[HSE] ferroelectric orthorhombic HfO2, nitrogen-on-oxygen substitution, O site, CN = 3 (Hf), d_avg = 2.10 Å, M = 1 μB (q = +2), 0 μB (q = +1), metastable at q = +2 (remark: such energies were too low in their lab check): vertical emission energy for radiative capture of an electron by the defect in charge state +2 = 3.12 eV, vertical photoionization energy for electron emission from charge state +1 = 5.91 eV, E_em for hole capture at q = +1 (vertical, if radiative) = 0.18 eV, vertical photoionisation energy for hole release from charge state +2 = 2.97 eV
[HISS] cubic diamond (C), substitutional cobalt, μ_tot(q = -1) = 2 μB, μ_tot(q = -2) = 3 μB (remark: such values missed their lab check): vertical emission energy for radiative capture of an electron by the defect in charge state -1 = 0.96 eV, vertical photoionization energy for electron emission from charge state -2 = 1.45 eV, E_em for hole capture at q = -2 (vertical, if radiative) = 4.57 eV, vertical photoionisation energy for hole release from charge state -1 = 5.06 eV
[HSE] HfZrO4 (Pc), pair made of a lanthanum-on-zirconium substitution and a missing oxygen atom, 1Hf+2Zr-coordinated O site (mean 2.11 Å), net spin polarization 1 μB in the 0 charge state and 0 μB in the -1 charge state (remark: the host also self-traps holes; such energies were too low in their lab check): E_em for hole capture at q = -1 (vertical, if radiative) = 3.71 eV, vertical photoionisation energy for hole release from charge state 0 = 5.36 eV
[HSE] rutile TiO2 (P42/mnm), osmium-on-titanium substitution, μ_tot(q = +2) = 2 μB, μ_tot(q = +1) = 3 μB (remark: depends on the cell's size; such energies were too low in their lab check): vertical emission energy for radiative capture of an electron by the defect in charge state +2 = 1.24 eV, vertical photoionization energy for electron emission from charge state +1 = 2.93 eV